Simulation summary

| crystal | case | method | remark | mean energy of the minority-spin Ce f level in the conduction band (above the valence band edge) [eV] | bottom of the minority-spin Ce f level in the conduction band (above the valence band edge) [eV] | top of the minority-spin Ce f level in the conduction band (above the valence band edge) [eV] | filling of the minority-spin Ce f level in the conduction band [%] | share on Ce of the minority-spin Ce f level in the conduction band [%] |
|---|---|---|---|---|---|---|---|---|
| β-Ga2O3 (C2/m) with Ce on 2.5% of the Ga sites (9.5×10²⁰ cm⁻³) | periodic array of neutral dopants, site beside 6 O, at the undoped r2SCAN lattice, no spin-orbit coupling | TASK on r2SCAN geometries | not checked against measurements; dopant states pin the Fermi level, so the carrier count is an estimate; the valence band edge is ill-defined | 6.43 | 6.16 | 6.84 | 0.0 | 87 |